Computed values

| Formula | Space group | Case | Method | Remark | Result |
|---|---|---|---|---|---|
| monoclinic Ta2W3S8Se2 | Cm | sheet, 2 ML | r²SCAN+D3(BJ) | - | average nearest-neighbor distance 2.436 angstrom; thickness between the outermost atoms 9.582 angstrom; mean interlayer spacing ⟨d⟩ 6.213 angstrom |
| (001)-oriented orthorhombic TiPSe surface | Immm | slab thickness = 12.0 Å | r²SCAN | - | average nearest-neighbor distance 2.522 angstrom; slab thickness d between the centres of the outermost atoms 11.23 angstrom; minimum atomic pair distance r_min 2.331 angstrom |
| (110)-oriented tetragonal HfZr3VN5 surface | I4mm | slab thickness = 4.5 Å | r²SCAN | not the ground state | average nearest-neighbor distance 2.153 angstrom; slab thickness d between the centres of the outermost atoms 2.418 angstrom; minimum atomic pair distance r_min 2.071 angstrom |
| (100)-oriented tetragonal RuRh2Pt surface | I4/mmm | slab thickness = 7.6 Å | r²SCAN | - | average nearest-neighbor distance 2.617 angstrom; slab thickness d between the centres of the outermost atoms 5.753 angstrom; minimum atomic pair distance r_min 2.584 angstrom |
| (110)-oriented cubic MnRh2Ga surface | Fm-3m | slab thickness = 10.6 Å | r²SCAN | - | average nearest-neighbor distance 2.576 angstrom; slab thickness d between the centres of the outermost atoms 8.657 angstrom; minimum atomic pair distance r_min 2.526 angstrom |
| (100)-oriented tetragonal LaRhNiSi2 surface | P4/nmm | slab thickness = 6.1 Å | r²SCAN | - | average nearest-neighbor distance 2.494 angstrom; slab thickness d between the centres of the outermost atoms 4.279 angstrom; minimum atomic pair distance r_min 2.290 angstrom |
| (101)-oriented tetragonal BaScAs surface | P4/nmm | slab thickness = 7.9 Å | r²SCAN | - | average nearest-neighbor distance 2.893 angstrom; slab thickness d between the centres of the outermost atoms 6.674 angstrom; minimum atomic pair distance r_min 2.650 angstrom |
| CrSeI | Pmmn | sheet, 1 layer | r²SCAN+rVV10 | - | average nearest-neighbor distance 2.592 angstrom; thickness between the outermost atoms 6.045 angstrom; cell length a 3.770 angstrom; b-axis lattice constant 4.987 angstrom |
| (101)-oriented tetragonal CaSc4Zn5 surface | P4/mmm | slab thickness = 9.9 Å | r²SCAN | - | average nearest-neighbor distance 2.847 angstrom; slab thickness d between the centres of the outermost atoms 9.270 angstrom; minimum atomic pair distance r_min 2.754 angstrom |
| (010)-oriented monoclinic Co2Ge3 surface | C2/c | slab thickness = 7.4 Å | r²SCAN | - | average nearest-neighbor distance 2.246 angstrom; slab thickness d between the centres of the outermost atoms 5.250 angstrom; minimum atomic pair distance r_min 2.215 angstrom |
| Ta2MoGa2 | P4/mbm | (100) surface, 13.4 Å film | r²SCAN | - | average nearest-neighbor distance 2.571 angstrom; slab thickness d between the centres of the outermost atoms 12.51 angstrom; minimum atomic pair distance r_min 2.449 angstrom |
| Y3PtZn2 | P-3m1 | (10-10) surface, 8.5 Å film | r²SCAN | - | average nearest-neighbor distance 2.900 angstrom; slab thickness d between the centres of the outermost atoms 7.341 angstrom; minimum atomic pair distance r_min 2.800 angstrom |
| (11-20)-oriented rhombohedral strontium zincate surface | R-3m | slab thickness = 3.8 Å | HSE | - | average nearest-neighbor distance 1.897 angstrom; slab thickness d between the centres of the outermost atoms 2.125 angstrom; minimum atomic pair distance r_min 1.743 angstrom |
| (110)-oriented tetragonal HfIr8 surface | I4/mmm | slab thickness = 11.6 Å | r²SCAN | - | average nearest-neighbor distance 2.675 angstrom; slab thickness d between the centres of the outermost atoms 9.609 angstrom; minimum atomic pair distance r_min 2.633 angstrom |
| TaW6 | - | (10-10) film, thickness ≈ 10 Å, indexed as {541} in the underlying cubic cell, Mo substituted for the outermost W | GGA-PBEsol | - | average nearest-neighbor distance 2.647 angstrom; thickness between the outermost atoms 9.364 angstrom; nearest-neighbour separation between a substitutional atom and the host film 2.511 angstrom |
| (110)-oriented orthorhombic BaIrIn2 surface | Cmcm | slab thickness = 12.3 Å | r²SCAN | - | average nearest-neighbor distance 2.826 angstrom; slab thickness d between the centres of the outermost atoms 11.02 angstrom; minimum atomic pair distance r_min 2.654 angstrom |
| (100)-oriented orthorhombic InAl2As3 surface | Pmn21 | slab thickness = 12.3 Å | HSE | - | average nearest-neighbor distance 2.473 angstrom; slab thickness d between the centres of the outermost atoms 11.12 angstrom; minimum atomic pair distance r_min 2.420 angstrom |
| (001)-oriented tetragonal ScFeGe surface | I4/mmm | slab thickness = 12.5 Å | GGA-PBEsol | - | average nearest-neighbor distance 2.497 angstrom; slab thickness d between the centres of the outermost atoms 9.734 angstrom; minimum atomic pair distance r_min 2.420 angstrom |
| rhombohedral HfSn2Se6 | R-3 | sheet, 2 ML | HSE06+D3 | - | average nearest-neighbor distance 2.691 angstrom; thickness between the outermost atoms 9.558 angstrom; mean interlayer spacing ⟨d⟩ 6.431 angstrom |
| (001)-oriented orthorhombic Pb2CdS3 surface | Immm | slab thickness = 6.1 Å | r²SCAN | - | average nearest-neighbor distance 2.759 angstrom; slab thickness d between the centres of the outermost atoms 3.925 angstrom; minimum atomic pair distance r_min 2.695 angstrom |
| (001)-oriented triclinic ScPd4Au5 surface | P-1 | slab thickness = 6.1 Å | r²SCAN | - | average nearest-neighbor distance 2.714 angstrom; slab thickness d between the centres of the outermost atoms 4.820 angstrom; minimum atomic pair distance r_min 2.638 angstrom |
| (110)-oriented orthorhombic Ce2Si7 surface | Cmmm | slab thickness = 5.7 Å | r²SCAN | - | average nearest-neighbor distance 2.574 angstrom; slab thickness d between the centres of the outermost atoms 4.683 angstrom; minimum atomic pair distance r_min 2.345 angstrom |
| Mg4Ag5Zn | - | (110) film, about 9 Å thick, with Al for the outermost Mg | GGA-PBEsol | - | average nearest-neighbor distance 2.758 angstrom; thickness between the outermost atoms 7.252 angstrom; nearest-neighbour separation between a substitutional atom and the host film 2.741 angstrom |
| (110)-oriented tetragonal Y3Rh2In surface | P4/mmm | slab thickness = 7.2 Å | r²SCAN | - | average nearest-neighbor distance 2.940 angstrom; slab thickness d between the centres of the outermost atoms 4.950 angstrom; minimum atomic pair distance r_min 2.753 angstrom |